crystal & symmetry & case & method & remark & result \\
\hline
SnMoO$_{4}$ & I4$_{1}$md, No. 109 & Ta$_{\mathrm{Mo}}$ defect, 1-in-4 replacement & HSE12 & not the ground state & total spin magnetic moment of the cell 7 μ_B; highest spin magnetic moment among all atomic sites 1.845 μ_B \\
CaRuO$_{4}$ & I4$_{1}$, No. 80 & Cu$_{\mathrm{i}}^{0}$ defect, supercell size: 24 atoms & DFT (PBEsol) & - & total spin magnetic moment of the cell 1 μ_B; highest spin magnetic moment among all atomic sites 0.477 μ_B \\
AlPSiS & - & Si$_{\mathrm{Al}}^{0}$ defect in a sheet, supercell size: 48 atoms & HSE12s & doubtful & total spin magnetic moment of the cell 1 μ_B \\
Li$_{2}$Sb & P$\bar{6}$2c, No. 190 & Ga$_{\mathrm{Sb}}$ defect (11-fold site), 1-in-12 replacement & DFT-LDA & doubtful: the moment doesn't fit the electron count, so bands are partly filled on this k-mesh & total spin magnetic moment of the cell 0.744 μ_B; highest spin magnetic moment among all atomic sites 0.243 μ_B \\
CaBi$_{2}$SnO$_{6}$ & R3, No. 146 & Ga$_{\mathrm{Sn}}$ defect, 1-in-4 replacement & mBJ & - & total spin magnetic moment of the cell 1 μ_B; highest spin magnetic moment among all atomic sites 0.066 μ_B \\
ordered In$_{0.25}$Ga$_{0.75}$P$_{0.5}$As$_{0.5}$ & Pmm2, No. 25 & V$_{\mathrm{As}}^{0}$ defect (next to 4 Ga), supercell size: 32 atoms & r2SCAN meta-GGA & - & total spin magnetic moment of the cell 0.924 μ_B; highest spin magnetic moment among all atomic sites 0.120 μ_B \\
RbKLi2Se2 & P4mm & Bi substituting for Se (site 2 of 2), 1 in 8 & PBEsol+SOC & - & total spin magnetic moment of the cell 0.933 μ_B; highest spin magnetic moment among all atomic sites 0.269 μ_B; max. abs. orbital moment on a single atom 0.234 μ_B \\
CdAt3 & C2 & neutral At vacancy (site 1 of 4), 32-atom cell & r2SCAN meta-GGA & - & total spin magnetic moment of the cell 1 μ_B; highest spin magnetic moment among all atomic sites 0.146 μ_B \\
Ba$_{3}$WO$_{6}$ & C2/m, No. 12 & Rb$_{\mathrm{Ba}}$ defect (5-fold site), 1-in-12 replacement & DD-r2SCANH & - & total spin magnetic moment of the cell 1 μ_B; highest spin magnetic moment among all atomic sites 0.281 μ_B \\
ordered In$_{0.5}$Ga$_{1.5}$NAs & R3m, No. 160 & O$_{\mathrm{N}}$ defect (next to 4 Ga), 25% O doping & DFT (PBEsol) & doubtful & total spin magnetic moment of the cell 0.160 μ_B; highest spin magnetic moment among all atomic sites 0.041 μ_B \\
Rb$_{2}$Sn$_{2}$O$_{3}$ & R$\bar{3}$m, No. 166 & V$_{\mathrm{Sn}}^{0}$ defect, supercell size: 28 atoms & DFT (PBEsol) & doubtful: the moment doesn't fit the electron count, so bands are partly filled on this k-mesh & total spin magnetic moment of the cell 0.601 μ_B; highest spin magnetic moment among all atomic sites 0.042 μ_B \\
Sr2AgCuAs2 & P-6m2, No. 187 & neutral As-site vacancy (next to 3 Cu), 24-atom cell & r2SCAN+D4 & doubtful: the moment doesn't fit the electron count, so bands are partly filled on this k-mesh & total spin magnetic moment of the cell 0.534 μ_B; highest spin magnetic moment among all atomic sites 0.026 μ_B \\
Mg$_{2}$CdSn$_{3}$O$_{6}$ & P1, No. 1 & N$_{\mathrm{O}}$ defect (site 2 of 3), 1-in-12 replacement & r2SCAN+rVV10 & - & total spin magnetic moment of the cell 1 μ_B; highest spin magnetic moment among all atomic sites 0.302 μ_B \\
alpha-FeSO$_{4}$ & Cmcm, No. 63 & Fe$_{\mathrm{S}}^{0}$ defect, supercell size: 36 atoms & HSE06 hybrid DFT & - & total spin magnetic moment of the cell 32 μ_B; highest spin magnetic moment among all atomic sites 3.981 μ_B \\
Mg$_{3}$Cd$_{4}$S$_{4}$Se$_{3}$ & P1, No. 1 & Bi$_{\mathrm{S}}$ defect (next to 1 Cd and 3 Mg), 1-in-8 replacement & DFT (PBEsol) & - & total spin magnetic moment of the cell 0.998 μ_B; highest spin magnetic moment among all atomic sites 0.306 μ_B \\
LuH2Br & - & neutral H vacancy (10-fold site) in a sheet, 32-atom cell & HSE12 & doubtful & total spin magnetic moment of the cell 0.500 μ_B; highest spin magnetic moment among all atomic sites 0.023 μ_B \\
FrRb$_{3}$Se$_{2}$ & P$\bar{4}$m2, No. 115 & V$_{\mathrm{Rb}}^{0}$ defect (site 1 of 3), supercell size: 24 atoms & DFT (PBEsol) & - & total spin magnetic moment of the cell 0.927 μ_B; highest spin magnetic moment among all atomic sites 0.134 μ_B \\
ScAl$_{2}$N$_{3}$ & Cm, No. 8 & C$_{\mathrm{N}}$ defect (site 2 of 6), 8.33% C doping & DFT (PBEsol) & - & total spin magnetic moment of the cell 0.998 μ_B; highest spin magnetic moment among all atomic sites 0.282 μ_B \\
CeRh$_{2}$Si$_{2}$ & I4/mmm, No. 139 & Ag$_{\mathrm{Rh}}$ defect, 1-in-10 replacement & DFT (PBEsol) & - & total spin magnetic moment of the cell 1.113 μ_B; highest spin magnetic moment among all atomic sites 0.225 μ_B \\
brownmillerite-type Ca$_{2}$Al$_{2}$O$_{5}$ & - & Ge$_{\mathrm{Al}}$ defect (4-fold site), 1-in-8 replacement & DFT (PBEsol) & - & total spin magnetic moment of the cell 1 μ_B; highest spin magnetic moment among all atomic sites 0.165 μ_B \\
LaTaO$_{4}$ & Cmc2$_{1}$, No. 36 & C$_{\mathrm{O}}$ defect (site 3 of 4), 1-in-16 replacement & DFT (PBEsol) & - & total spin magnetic moment of the cell 2 μ_B \\
HfSn$_{2}$GeO$_{8}$ & P$\bar{4}$m2, No. 115 & N$_{\mathrm{O}}$ defect (next to 1 Hf and 2 Sn), 1-in-16 replacement & r2SCAN meta-GGA & - & total spin magnetic moment of the cell 0.999 μ_B; highest spin magnetic moment among all atomic sites 0.597 μ_B \\
TlO$_{3}$Cl & R3m, No. 160 & V$_{\mathrm{Cl}}^{0}$ defect, supercell size: 35 atoms & r2SCAN meta-GGA & - & total spin magnetic moment of the cell 0.999 μ_B \\
hexagonal ZnS & - & Nb$_{\mathrm{Zn}}$ defect, 1-in-18 replacement & r2SCAN meta-GGA & - & total spin magnetic moment of the cell 2.998 μ_B; highest spin magnetic moment among all atomic sites 1.692 μ_B \\